isolated neutral K–K diatomic system, CM-frame energies, classical scattering off the repulsive wall of the lowest electronic state found | scalar-relativistic r²SCAN (remark: not checked against measurements) | momentum-transfer cross section at 100 eV 3.83 Å² | momentum-transfer cross section at 300 eV 2.07 Å² | momentum-transfer cross section at 1000 eV 0.938 Å² | momentum-transfer cross section at 3000 eV 0.406 Å²
an isolated pair of neutral Cd and Pt atoms, lowest electronic state found, classical scattering by the repulsive part of the potential, by centre-of-mass energy | scalar-relativistic Hartree-Fock (remark: not checked against measurements) | momentum-transfer cross section at 100 eV 5.67 Å² | momentum-transfer cross section at 300 eV 3.67 Å² | momentum-transfer cross section at 1000 eV 2.11 Å² | momentum-transfer cross section at 3000 eV 1.19 Å²